Calculations on Eu3ScPt4 (space group P4/mmm) with HSE yield a net magnetic moment of 2.65 μB per atom.
With GGA-PBEsol, we obtain for Rb2GeClBr5 (space group I4mm) (+0.8% biaxial strain in the (001) plane) a theoretical smallest direct gap of 0.748 eV.
With LDA (VWN), we obtain for rhombohedral CdZn<sub>3</sub>O<sub>4</sub> (space group R-3m, #166) (remark: doubtful) a hole mass (harmonic mean over directions) of 0.759 m_e.
With r2SCAN+D3(BJ), we obtain for TiSn3S8 (space group P3m1) a volume of 22.1 Å³ per atom.